Simulation summary

With DFT-r2SCAN, we obtain for interstitial N in Mn2FeGe3 [Cmmm] a single-atom nitrogen binding energy in the host of -1.50 eV, a partial atomic volume of a single added N atom of 10.4 Å³ and a change in the cell's net magnetic moment due to a single nitrogen interstitial of 1.26 μB.
With DFT-r2SCAN, we obtain for a N interstitial defect in niobium subcarbide (Nb₂C) [P3̄m1] a single-atom nitrogen binding energy in the host of 2.27 eV, a partial atomic volume of a single added N atom of 1.4 Å³ and a change in the cell's net magnetic moment due to a single nitrogen interstitial of 0.00 μB.
With DFT-r2SCAN, we obtain for a N interstitial defect in Ni₅Si₃ [P6₃/mcm] a single-atom nitrogen binding energy in the host of -1.95 eV, a partial atomic volume of a single added N atom of 11.4 Å³ and a change in the cell's net magnetic moment due to a single nitrogen interstitial of 0.00 μB.
With DFT-r2SCAN, we obtain for a N interstitial in Zr₄AlN₂ [Cmcm] a single-atom nitrogen binding energy in the host of 2.29 eV, a partial atomic volume of a single added N atom of 2.1 Å³ and a change in the cell's net magnetic moment due to a single nitrogen interstitial of 0.00 μB.